Simulation summary

As2P (C2/m) / HSE06 + SOC / thermoelectric power of the undoped crystal along its lowest-resistivity direction at 900 K 93 uV/K / zero-doping Seebeck coefficient at 900 K in the second most conductive principal direction -541 uV/K / undoped Seebeck coefficient along the third-best conducting direction at 900 K -522 uV/K
KPdF3 (Pm-3m) / DFT-r2SCAN / E_hull 7 meV per atom / energy of cohesion 3.64 eV/atom / density ρ 4.34 g cm⁻³; vs lab value: KPdF3 (orthorhombic, GdFeO3 type, Pnma): density 4.4 g/cm³ (calculated from X-ray cell)
In₄N₁₂P₆S (Cm) / DFT-r2SCAN / elastic constant C11 114 GPa / elastic constant C12 34.8 GPa / elastic constant C13 1.0 GPa / elastic constant C22 201 GPa / elastic constant C23 22.8 GPa / elastic constant C33 177 GPa
Ca₂O₁₆Zr₇ (R3̄) / DFT-r2SCAN / thermal expansion coefficient along the a axis at 300 K 8.0 10⁻⁶/K / coefficient of linear thermal expansion (CLTE) parallel to b at 300 K 8.0 10⁻⁶/K / c-axis CTE at 300 K 8.4 10⁻⁶/K